Calculated properties

SCAN gives Be3SiB2 (space group Pn-3m) a volume of 8.5 Å³ per atom.